| formula | space group | case | method | remark | result |
|---|---|---|---|---|---|
| IrPtSi4 | Fddd | - | BEEF-vdW | - | near-Fermi-level density of states (DOS, window half-width ≈ 0.4 eV) 0.211 states/eV per atom |
| TaNb₂WCo₈ | P3m1 | vanadium dopant on a Nb site (next to 12 Co, 1 Nb and 3 W), 1 in 6 | DFT (PBEsol) | - | near-Fermi-level density of states (DOS, window half-width ≈ 0.4 eV) 1.493 states/eV per atom |
| LaCu₄AsP₂ | P4/nmm | neutral vacant La site, 32-atom cell | DFT (PBEsol) | - | near-Fermi-level density of states (DOS, window half-width ≈ 0.4 eV) 0.282 states/eV per atom |
| Ti₄Cr₂C₃N₃ | P3m1 | - | N12 | - | near-Fermi-level density of states (DOS, window half-width ≈ 0.4 eV) 0.427 states/eV per atom; spin polarisation of the electronic states near the Fermi level 21.74 %; max. atomic spin moment ms 2.153 μB |
| tantalum carbosulfide (Ta₂CS₂) | C2/m | - | OFR2 | - | near-Fermi-level density of states (DOS, window half-width ≈ 0.4 eV) 0.255 states/eV per atom |
| Sc2C | P-3m1 | La substituting for Sc, 1 in 18 | vdW-DF2 | - | near-Fermi-level density of states (DOS, window half-width ≈ 0.4 eV) 0.909 states/eV per atom |
| SrAg₃Ga₂ | P-1 | - | DFT (PBEsol) | - | near-Fermi-level density of states (DOS, window half-width ≈ 0.4 eV) 0.441 states/eV per atom |
| K₂NbSnO₆ | Fm-3m | neutral vacant Nb site, 40-atom cell | DFT (r2SCAN) | - | near-Fermi-level density of states (DOS, window half-width ≈ 0.4 eV) 0.826 states/eV per atom |
| Y₃PdAl₅ | P31m | neutral vacant Al site (6-fold site), 27-atom cell | DFT (PBEsol) | - | near-Fermi-level density of states (DOS, window half-width ≈ 0.4 eV) 0.439 states/eV per atom |
| PdTe4 | Pmna | P substituting for Te (4-fold site), 1 in 32 | r²SCAN+D3(BJ) | - | near-Fermi-level density of states (DOS, window half-width ≈ 0.4 eV) 0.477 states/eV per atom |
| IrRh2Al8 | P1 | neutral N interstitial, 33-atom cell | vdW-DF-cx | - | near-Fermi-level density of states (DOS, window half-width ≈ 0.4 eV) 0.301 states/eV per atom |
| HfPdSn | P63mc | Mo substituting for Hf, 1 in 12 | hybrid DFT (HSE06) | - | near-Fermi-level density of states (DOS, window half-width ≈ 0.4 eV) 0.231 states/eV per atom |
| MgTi₂Pd₉ | P4/mmm | neutral Pd-on-Mg antisite, 48-atom cell | DFT (PBEsol) | - | near-Fermi-level density of states (DOS, window half-width ≈ 0.4 eV) 0.671 states/eV per atom |
| Ru₃Rh | P-6m2 | Ag dopant on a Ru site (site 3 of 5), 2.78% Ag | DFT (r2SCAN) | - | near-Fermi-level density of states (DOS, window half-width ≈ 0.4 eV) 0.938 states/eV per atom |
| Ti₃MoSi₄ | Cmc2₁ | neutral vacant Mo site, 32-atom cell | MS-PBEl | - | near-Fermi-level density of states (DOS, window half-width ≈ 0.4 eV) 0.469 states/eV per atom |
| In₇N₃P₃As | Cm | Si dopant on an In site (site 1 of 7), 14.3% Si | DFT (r2SCAN) | - | near-Fermi-level density of states (DOS, window half-width ≈ 0.4 eV) 0.159 states/eV per atom |
| Mg₃Ag₃Sn | P6₃/m | - | DFT (PBEsol) | - | near-Fermi-level density of states (DOS, window half-width ≈ 0.4 eV) 0.290 states/eV per atom |
| NiSi2 | Fm-3m | Mo substituting for Ni, 1 in 16 | DFT (PBEsol) | doubtful | near-Fermi-level density of states (DOS, window half-width ≈ 0.4 eV) 0.312 states/eV per atom |
| tetragonal perovskite monostrontium ruthenate | I4/mcm | Al dopant on a Ru site, 12.5% Al | DFT (r2SCAN) | - | near-Fermi-level density of states (DOS, window half-width ≈ 0.4 eV) 0.212 states/eV per atom; spin polarisation of the electronic states near the Fermi level -75.69 %; total magnetic moment per cell 15 μB; max. atomic spin moment ms 1.367 μB |
| CaIn₂SnTe₄ | P2/m | Pb dopant on an In site (site 2 of 2), 1 in 8 | rev-vdW-DF2 | - | near-Fermi-level density of states (DOS, window half-width ≈ 0.4 eV) 0.411 states/eV per atom |
| SrZn₂AlSi | I4mm | neutral vacant Si site, 25-atom cell | hybrid DFT (HSE06) | - | near-Fermi-level density of states (DOS, window half-width ≈ 0.4 eV) 0.256 states/eV per atom |
| TiMoAlN | P-3m1 | neutral Ti-on-Mo antisite, 32-atom cell | DFT (r2SCAN) | - | near-Fermi-level density of states (DOS, window half-width ≈ 0.4 eV) 0.513 states/eV per atom |
| Sc₃SiS₂ | C2/m | - | DFT (r2SCAN) | - | near-Fermi-level density of states (DOS, window half-width ≈ 0.4 eV) 0.307 states/eV per atom |
| Sr2Zn3Ga4Ge | P-4m2 | neutral Ge-on-Ga antisite (site 3 of 3), 30-atom cell | hybrid DFT (HSE06) | - | near-Fermi-level density of states (DOS, window half-width ≈ 0.4 eV) 0.278 states/eV per atom |